DFT results

compound	space group	system	theory	calculated band gap E_g [eV]	experiment
CoTeI	Pmmn	+2.4% uniaxial strain along [100]	HSE06	0.00	-
In₅ZrMg₂	C222	-	PBEsol	0.00	-
SnSi₄C₅	I4̄	-	v2-sregTM	1.70	-
In₂CdPt₉	P3̄m1	-	HSEsol+SOC	0.00	-
Sc₂TeS	R3m	-	vdW-DF	0.00	-
SnCa₂GeS₄	P2/m	-	HSE06	1.78	-
AgAsSe	Pnma	on the lattice of AgSbSe	r2SCAN	0.00	-
Cu₂Ni₃Y	P6/mmm	+0.75% biaxial strain in the (0001) plane	HSE12s+SOC	0.00	-
Pt3Pd	I4/mmm	-1.5% biaxial strain in the (001) plane	PBEsol+DMFT	0.00	-
Ni4Ga4SiGe	C2/m	-	PBEsol	0.00	-
ferroelectric lithium metaniobate	-	+1.2% uniaxial strain along [0001]	QSGW	6.24	unstrained LiNbO3 (R3c): band gap 4.0 eV (approximate value)
Ga₂Al₂SiO₈	C2/m	-	HSE06	5.36	-